formula & system & theory & remark & result \\
\hline
Ru(0001) with one hcp-bound O atom per four top-layer Ru atoms (2×2 periodicity) & I atom (bonded to Hf, and to 3 Ru of the surface; one of 2 alike) of intact adsorbed HfI4, coverage 0.99 × 10¹⁴ cm⁻² & r2SCAN+rVV10 & partly dissociated, with a bond stretched by over 18%; a bond of the surface opens & d_I-Hf 2.98 angstrom; shortest I(adsorbate)–Ru(surface) bond length 2.78 angstrom; longest adsorbate–surface I–Ru bond 2.95 angstrom; height z (z = 0 at the top heavy atom of the adsorbate-free surface) 1.2 angstrom \\
OH-terminated m-HfO2(-111) (terminal OH: 2.3 nm⁻², bridging OH: 2.3 nm⁻²) & I atom (bonded to Hf) of intact adsorbed HfI4, coverage 0.76 × 10¹⁴ cm⁻² & r2SCAN+rVV10 & at best metastable, as a reacted form is lower; a bond of the surface opens & d_I-Hf 2.77 angstrom; height z (z = 0 at the top heavy atom of the adsorbate-free surface) 3.0 angstrom \\
pristine Ir(111) & I atom (bonded to Hf, and to 3 Ir of the surface) of intact adsorbed HfI4, coverage 0.98 × 10¹⁴ cm⁻² & r2SCAN+rVV10 & partly dissociated, with a bond stretched by over 18%; at best metastable, as a reacted form is lower & d_I-Hf 3.33 angstrom; shortest I(adsorbate)–Ir(surface) bond length 2.71 angstrom; longest adsorbate–surface I–Ir bond 2.81 angstrom; height z (z = 0 at the top heavy atom of the adsorbate-free surface) 2.3 angstrom \\
2×1-reconstructed Si(100) slab with both atoms of every dimer singly H-terminated & I atom (in HfI3; bonded to Hf; one of 3 alike) of the adsorbed product of the step Si-H* + HfI4 → Si-HfI3* + HI, coverage 0.85 × 10¹⁴ cm⁻² & r2SCAN+rVV10 & the product may have lower forms & d_I-Hf 2.66 angstrom; height z (z = 0 at the top heavy atom of the adsorbate-free surface) 3.2 angstrom \\